{"compound": "cubic AlPdIrZr", "space_group": "No. 216", "method": "PBEsol", "remark": "without LO-TO splitting", "highest Γ-point phonon frequency [cm^-1]": 256}
{"compound": "Hf2SnS2Se4", "space_group": "P3m1", "system": "-1% uniaxial strain along [11-20]", "method": "r²SCAN+D3(BJ)", "remark": "without LO-TO splitting", "highest Γ-point phonon frequency [cm^-1]": 334}
{"compound": "tetragonal CuPdLa₂", "space_group": "No. 123", "method": "optB88-vdW", "remark": "without LO-TO splitting", "highest Γ-point phonon frequency [cm^-1]": 119}
{"compound": "tetragonal AlCuMg₂Se₄", "space_group": "No. 121", "system": "+3% isotropic strain within the (100) plane", "method": "r2SCAN", "remark": "without LO-TO splitting", "highest Γ-point phonon frequency [cm^-1]": 347}
{"compound": "rhombohedral AlRbSe₂", "space_group": "No. 166", "method": "BEEF-vdW", "remark": "without LO-TO splitting", "highest Γ-point phonon frequency [cm^-1]": 336}
{"compound": "monoclinic Bi₃AlIn₂", "space_group": "No. 8", "method": "r2SCAN", "remark": "without LO-TO splitting", "highest Γ-point phonon frequency [cm^-1]": 195}
{"compound": "Li2H6PtO6", "space_group": "P-3", "system": "-2.25% biaxial strain in the (0001) plane", "method": "MACE-MPA-0+D3(BJ) (machine-learned potential)", "remark": "without LO-TO splitting", "highest Γ-point phonon frequency [cm^-1]": 3307}
{"compound": "rhombohedral ScAuS₂", "space_group": "No. 166", "method": "PBEsol", "remark": "without LO-TO splitting", "highest Γ-point phonon frequency [cm^-1]": 418}
{"compound": "orthorhombic AtCl₃", "space_group": "No. 36", "system": "strained +5.4% in shear between [100] and [001]", "method": "HSE06+D3", "remark": "doubtful: it relaxed to a cell whose proportions differ from the given one's by over 8%; without LO-TO splitting", "highest Γ-point phonon frequency [cm^-1]": 334}
{"compound": "hexagonal Ga₃CuAgLa", "space_group": "No. 187", "method": "PET-MAD-S 1.6 (machine-learned potential)", "remark": "without LO-TO splitting", "highest Γ-point phonon frequency [cm^-1]": 216}
{"compound": "hexagonal Mo₃Ta₃Ge₂Si", "space_group": "No. 189", "method": "PBEsol", "remark": "without LO-TO splitting", "highest Γ-point phonon frequency [cm^-1]": 464}
{"compound": "Hg2MgSe2Te", "space_group": "Immm", "method": "PBEsol", "remark": "without LO-TO splitting", "highest Γ-point phonon frequency [cm^-1]": 206}